Simulation summary

crystal	system	theory	remark	slope of the defect formation energy versus biaxial strain in the (001) plane (tensile positive) for charge state 0 [meV/%]	dE_f/dε (uniaxial stress ∥ [100], tensile ε > 0, q = 0) [meV/%]
m-HfO2	complex of an O vacancy and Nb substituting for Hf, most favourable atomic arrangement for each defect charge	r2SCAN meta-GGA	the supercell may bias an open shell's anisotropy; not checked against measurements	33	10